First-principles data

tetragonal Al2BiAs (I-42d) by r2SCAN → powder SHG coefficient 51.0 pm/V, largest second-harmonic generation d coefficient for all-parallel polarisations 69.6 pm/V, Miller coefficient 0.050 pm/V
tetragonal Zr2Ni2AlSb (I-42d) by r2SCAN → powder SHG coefficient 340 pm/V, largest second-harmonic generation d coefficient for all-parallel polarisations 465 pm/V, Miller coefficient 0.048 pm/V
Ga2SbP (I-42d) by r2SCAN → powder SHG coefficient 89.0 pm/V, largest second-harmonic generation d coefficient for all-parallel polarisations 122 pm/V, Miller coefficient 0.063 pm/V
rhombohedral YInTeS (R3m) by r2SCAN → powder SHG coefficient 24.7 pm/V, largest second-harmonic generation d coefficient for all-parallel polarisations 39.9 pm/V, Miller coefficient 0.043 pm/V
hexagonal Rb2ThF6 (P-62m) by r2SCAN → powder SHG coefficient 0.32 pm/V, largest second-harmonic generation d coefficient for all-parallel polarisations 0.46 pm/V, Miller coefficient 0.150 pm/V
orthorhombic ZrNbO4F (P222_1) by r2SCAN → powder SHG coefficient 1.08 pm/V, largest second-harmonic generation d coefficient for all-parallel polarisations 1.48 pm/V, Miller coefficient 0.031 pm/V
MgSiAsP (I212121) by r2SCAN → powder SHG coefficient 40.8 pm/V, largest second-harmonic generation d coefficient for all-parallel polarisations 55.8 pm/V, Miller coefficient 0.110 pm/V
orthorhombic Ca5Ga6O14 (Cmc2_1) by r2SCAN → powder SHG coefficient 0.05 pm/V, largest second-harmonic generation d coefficient for all-parallel polarisations 0.07 pm/V, Miller coefficient 0.005 pm/V